First-principles data

Within r2SCAN + T-matrix and Boltzmann transport, H replacing O in beta-Ga2O3 (threefold-coordinated O site with two tetrahedral Ga neighbors, +1 charge state, free-carrier scattering neglected, directionally averaged) (remark: this method missed its lab check on dopants that give free carriers; the defect's scattering is probably a little low) is found to have a threshold defect concentration (lowering the lattice thermal conductivity at 300 K by 10%) of 1.1e+20 cm⁻³.
wurtzite GaN with Zn on 4.17% of the cation sites and O on 4.17% of the anion sites (zero external stress, random alloy modelled by one Ga46Zn2N46O2 SQS) was studied in r2SCAN+rVV10, where its volume per cation site equals 22.67 Å³, its c/a ratio equals 1.628 and its mean internal parameter u equals 0.3766.
the gas-phase dissociative ionization e⁻ + InH2(SMe) → InH(SMe)⁺ + H + 2 e⁻ was studied in ωB97M-V//ωB97X-D3(BJ) (remark: not checked against measurements), where its thermochemical threshold energy at 0 K equals 9.70 eV.
Within ωB97X-D3(BJ), gas-phase ligand exchange between Ni(CH2CHCH2)2 and Si2H6 to form NiH(CH2CHCH2) and CH2CHCH2SiH2SiH3 is found to have a Ni-H distance (new bond in the first product) of 1.49 Å, a Ni-H Mayer bond order (new bond in the first product) of 0.83, a Hirshfeld charge on the Ni in the first product of 0.13 e, a Si-C distance (new bond in the second product) of 1.89 Å, a Si-C Mayer bond order (new bond in the second product) of 1.04 and a Hirshfeld charge on the Si at the reaction site in the second product of 0.23 e.
Within DFT (r2SCAN), an O atom (bonded to 1 Ga and 2 Zn; 2.64 Å from the defect) at an O vacancy holding one H (charge -1; as H on metal; the missing O was bonded to 1 In and 2 Ga; nearest metals Ga at 1.6 Å, In at 2.1 Å, Ga at 2.5 Å, Zn at 3.4 Å and In at 3.5 Å) in reduced-density amorphous InGaZnO4 (ρ = 5.53 g cm⁻³) (remark: not checked against measurements; a learned potential made the glass; metals trap two of the electrons, and in HSE06 such forms are almost never as stable as charge +1; includes a lasting rearrangement of the glass; without the cell's charged background, about 0.2 eV higher per unit of positive charge; with the core hole its sign may differ) is found to have an initial-state O 1s binding-energy shift (relative to its element's mean in the defect-free film) of -0.41 eV and an initial-state O 1s binding-energy shift (relative to the same atom without the defect) of -0.30 eV.
Within ωB97M-V/SMD//B3LYP-D4 with no outer waters, the aqueous conversion of [In(C4H5NO4)(H2O)3]⁺ (octahedral, singlet, ligand bound by 1 amine N and 2 carboxyl O) to [In(C4H6NO4)(OH)(H2O)4]⁺ (octahedral, singlet, ligand bound by 1 carboxyl O, protonated at amine N) (balanced by liquid water; ligand, in any protonation state: L-aspartate) (remark: not checked against measurements) is found to have a standard Gibbs energy change at 25 °C of 10.8 kJ/mol.
the reaction Al(N(CH3)2)(EtCp)* → Al(N(CH3)2)* + (EtCp)* on Al/Co-terminated CoAl(110) was studied in rev-vdW-DF2 (remark: this method puts whole depositions too far uphill), where its reaction energy (each species adsorbed separately) equals -0.13 eV.
Within ωB97M-V//r2SCAN+rVV10, the reaction O-[C3H9Si]* + HfCp(NMe2)3 → O-Hf(C5H5)(NMe2)2* + [C3H9Si]NMe2 (HfCp(NMe2)3 = (cyclopentadienyl)tris(dimethylamido)hafnium) at a full inhibitor layer of (dimethylamino)trimethylsilane (bound by SiMe3(NMe2) + H* → SiC3H9* + C2H7N; 2.5 per nm²), less one molecule per cell, on amorphous HfO2 with 6.7 OH/nm² (lateral cell area: 1.19 nm²) (remark: not checked against measurements; from a constrained structure, not a true saddle; one patch of a glass that a learned potential made; the true top may be higher) is found to have a transition-state energy (relative to the separated reactants) of 0.54 eV and an activation barrier (from the adsorbed state) of 1.82 eV.
Within B2GP-PLYP-D3(BJ)//ωB97X-D3(BJ), the gas-phase dissociation Ru(allyl)Cl(CO) → Ru(allyl)(CO) + Cl (remark: not checked against measurements) is found to have a bond dissociation energy at 0 K of 4.12 eV.
an isolated system of one neutral sodium atom and one neutral gallium atom (most stable electronic state found, E = 0 for the dissociated atoms) was studied in scalar-relativistic Hartree-Fock (remark: not checked against measurements), where its interaction energy (0.45 Å apart) equals 929.7 eV, its interaction energy (0.5 Å apart) equals 684.4 eV, its interaction energy (0.6 Å apart) equals 397.3 eV, its interaction energy (0.7 Å apart) equals 245.3 eV, its interaction energy (0.8 Å apart) equals 149.4 eV and its interaction energy (0.9 Å apart) equals 90.22 eV.
an isolated pair of neutral Ni atoms (lowest electronic state found, relative to the separate atoms) was studied in scalar-relativistic ωB97M-V (remark: not checked against measurements), where its interaction energy (1.2 Å apart) equals 27.21 eV, its interaction energy (1.3 Å apart) equals 16.16 eV, its interaction energy (1.4 Å apart) equals 9.215 eV, its interaction energy (1.5 Å apart) equals 4.956 eV, its interaction energy (1.6 Å apart) equals 2.283 eV and its interaction energy (1.8 Å apart) equals -0.190 eV.
tetragonal P42/nmc Hf0.5Zr0.5O2 with Pb substituting 6.25% of the cation sites and charge-compensating vacancies on 3.12% of the O sites (zero external stress, random alloy modelled by one Hf15Zr15Pb2O62 SQS) was studied in DFT (PBEsol) (remark: not checked against measurements; the tetragonal cell is distorted, and is tetragonal only on average), where its mean optical permittivity equals 5.42.
Within DFT (r2SCAN), strontium- and zirconium-codoped wurtzite GaN, with 8.33% and 8.33% of cation sites occupied, respectively (zero pressure, single Ga40Sr4Zr4N48 SQS realization, uniform (no nucleation or domain walls) switching through the layered hexagonal structure) (remark: not checked against measurements) is found to have a switching barrier of 389.2 meV per formula unit, an energy of the reversed state relative to the start, with the dopants left in place of 20.3 meV per formula unit and a spontaneous polarization (half the charge switched along c) of 122.4 μC/cm².
an isolated Ir adatom on H-passivated Si(111) with one H per top-layer Si atom (incl. any reaction with the surface) was studied in HSE06+D3(BJ)//r2SCAN+rVV10 (remark: the same calculation in r2SCAN+rVV10 missed its lab check; it reacts with the surface, and a lower structure may well be missing), where its binding energy against the free atom (positive if bound) equals 4.82 eV.
Within ωB97M-V/SMD//B3LYP-D4, the cleavage of the Ti–O bond of the titanium silicate cluster model Ti(OH)3-OSi(OH)3 by HF2⁻ in water (microsolvated by 3 extra waters, 1 mol/L etchant, metal binds the entering ligand first) (remark: this method missed its lab check; includes the metal's uptake of water; the metal may hold too few waters; forms with a further bridge, which can be much lower, were left out) is found to have an electronic energy of the third intermediate relative to the separated reactants (with the bond whole and a new group other than water on the metal) of -125.0 kJ/mol, an electronic energy of the fourth transition state relative to the separated reactants (Ti-O breaks) of -118.7 kJ/mol and an electronic energy of the product complex relative to the separated reactants of -127.8 kJ/mol.
Within PBE0-D3(BJ) on r2SCAN+rVV10 geometries, the reaction Si-O + HF → Si-F + H-O of one molecule with one Si-O bond in low-k organosilicate glass (SiCOH) with a 2:3 CH3:Si ratio (Si27C18O45H54 supercell) (scissile bond of 1.63 Å chosen to give a low-energy transition structure, attacked Si center bearing 3 O and 1 C, departing O 2-fold coordinated by Si with a bond angle of 134°) (remark: not checked against measurements; the glass is a bond-switching model) is found to have an energy of the molecule beside the bond before it reacts (relative to the free gas and the empty glass) of -0.38 eV.
Within ωB97M-V//ωB97X-D3(BJ), the gas-phase dissociative electron attachment e⁻ + ReCl → Re + Cl⁻ (remark: not checked against measurements; includes a large, rough spin-orbit shift; a ground state's spin is unsure) is found to have a thermochemical threshold energy at 0 K of -0.21 eV.
Within HSE06-D3//r2SCAN+rVV10, C2H6 on an a-Al2O3 surface with an OH density of 7.2 nm⁻² (molecular adsorption, coverage 0.90 nm⁻²) (remark: not checked against measurements; one small patch, and a learned potential made the glass; the surface is metastable, as it has a lower form) is found to have an adsorption energy (negative if bound) of -0.35 eV.
Within DFT (r2SCAN), an Al–F defect pair (Al_{Si}–F_{i}) in 4H-SiC (4H polytype, charge 0, Cs symmetry, local vibrational mode: the 2nd highest of 4, mostly of atoms other than the defect's F and Al, in a phonon gap) (remark: its lab check passed, but had no case like this) is found to have an isotope shift of the harmonic wavenumber (¹³C in place of ¹²C at a C 2.36 Å from the defect's Al) of -14.6 cm-1.
Within optB88-vdW//rev-vdW-DF2, CF3C(O)CCO(ads) → CC(CF3)O(ads) + CO(ads) on Ir(211) (remark: the same calculation in rev-vdW-DF2 missed its lab check) is found to have an activation barrier from the adsorbed reactant of 0.64 eV.
the dissociative attachment of a free electron to AlHCl (gas phase, products AlCl⁻ and H) was studied in PBE0-D3(BJ)//ωB97X-D3(BJ) (remark: not checked against measurements), where its thermochemical threshold energy at 0 K equals 1.27 eV.
gaseous CoHI(CO)2(NO) was studied in ωB97X-D3(BJ) (remark: spin-contaminated), where its dipole moment equals 3.54 D.
Within transition-state theory with Eckart tunneling on ωB97M-V//ωB97X-D3(BJ), the gas-phase reaction SiCl(CH3)3 + cyclo[CH2SiH2CH2SiH2] → Si(CH3)3(CH2SiH2CH2SiH2Cl) (second reactant: a molecular model of a carbosilane ring of two Si; surface modeled: a low-k organosilicate) (remark: not checked against measurements; another of the model's groups binds in the highest saddle, which may lie too low) is found to have a log10 of the rate constant in cm³ molecule⁻¹ s⁻¹ (100 °C, high-pressure limit) of -43.0, a log10 of the rate constant in cm³ molecule⁻¹ s⁻¹ (200 °C, high-pressure limit) of -37.2, a log10 of the rate constant in cm³ molecule⁻¹ s⁻¹ (300 °C, high-pressure limit) of -33.4 and a log10 of the rate constant in cm³ molecule⁻¹ s⁻¹ (400 °C, high-pressure limit) of -30.6.
Within transition-state theory on rev-vdW-DF2//r2SCAN+rVV10, the reaction O-H* + Hf(NEtMe)4 → O-Hf(NEtMe)3* + HNEtMe (with further changes of bonds; Hf(NEtMe)4 = tetrakis(ethylmethylamido)hafnium) on amorphous SiO2 with 4.1 OH/nm² (1.45 nm² supercell, gas pressure 10 Pa) (remark: this method missed its lab check on sticking probabilities; an upper limit; no saddle was found; one patch of a glass that a learned potential made; the slab has a lower form) is found to have a log10 of the reaction probability per collision (250 °C) of 0.0.
an intermediate complex in the gas-phase conversion of RhCl(CO)2 and SiHCl3 into Rh(SiCl3)(CO)2 and HCl (singlet, whose only reacting bonds are the old Rh-Cl and the new Rh-Si, off the path) was studied in ωB97M-V//ωB97X-D3(BJ) (remark: not checked against measurements), where its enthalpy at 298 K relative to the separated reactants equals -81.8 kJ/mol.
polar o-phase HfO2 with Zr replacing 75% of the cations plane by plane, in adjacent cation planes normal to its a axis (no applied stress, Zr24Hf8O64 model cell, single-domain crystal, axis convention: 1 the longest axis, 3 parallel to P on the fluorite-referenced branch) was studied in DFT (PBEsol) (remark: not checked against measurements), where its piezoelectric constant e33 equals -1.51 C/m², its piezoelectric constant e31 equals -1.55 C/m², its piezoelectric constant e32 equals -1.70 C/m², its piezoelectric constant e15 equals -0.25 C/m² and its piezoelectric constant e24 equals 0.75 C/m².
Within r2SCAN+rVV10, Si0.5Ge0.5(100)-(2×1), with one H on each dimer atom, after adsorbing 13.1 O per nm² (1.23 nm² cell) (remark: a rebuilt layer, which a real surface needn't reach; one random arrangement of the alloy) is found to have a mean Bader charge before the modification (lifted surface Si bonded to 3 O of the added atoms) of 0.09 e, a mean Bader charge after the modification (lifted surface Si bonded to 3 O of the added atoms) of 2.68 e, a mean length of the intact back bonds to Ge before the modification (lifted surface Si bonded to 3 O of the added atoms) of 2.407 Å and a mean length of the intact back bonds to Ge after the modification (lifted surface Si bonded to 3 O of the added atoms) of 2.400 Å.
Within r2SCAN molecular dynamics, one impact of a neutral 6.8 eV Xe atom on pristine Pt(111) (projectile launched 45° from the normal, aimed to miss one top-layer platinum atom by 1.17 Å and another by 1.94 Å, 0 K substrate, depths taken from the highest host atom, negative above it) (remark: one trajectory, not a mean) is found to have a depth of the projectile (at 119.8 fs) of -1.87 Å, a depth of the projectile (at 143.7 fs) of -1.95 Å, a depth of the projectile (at 201.3 fs) of -2.65 Å, a depth of the projectile (at 256.4 fs) of -3.43 Å, a depth of the projectile (at 284.1 fs) of -3.82 Å and a depth of the projectile (at 339.7 fs) of -4.58 Å.
Within ωB97M-V//ωB97X-D3(BJ), ion-pair production in the gas phase (e + TiF3 → TiF2⁺ + F⁻ + e) (remark: not checked against measurements) is found to have a thermochemical threshold energy at 0 K of 10.80 eV.
gaseous NiF(acac) (name: (acetylacetonato)fluoronickel) was studied in ωB97M-V without VV10//ωB97X-D3(BJ), where its dipole moment equals 5.91 D.
An O atom (bonded to 3 In and 1 Zn at 1.97 to 2.28 Å) in a-InGaZnO (In:Ga:Zn = 4:1:1) (defect-free quenched configuration #4) was studied in HSE06 on r2SCAN geometries (remark: such values missed their lab check; a learned potential made the glass), where its quadrupole coupling C_Q of ¹⁷O equals 1.56 MHz.
Within DFT (LDA), magnesium-doped Hf0.5Zr0.5O2 in the polar Pca2_1 phase, Mg on 6.25% of cation sites with compensating V_O on 3.12% of O sites (ε_biax = 0%, (111) film, one Hf15Zr15Mg2O62 SQS, monodomain, axes: 1 long, 3 along P (P = 0 in fluorite)) (remark: not checked against measurements) is found to have a piezoelectric constant d33,f of a clamped film (along its normal) of 0.48 pm/V.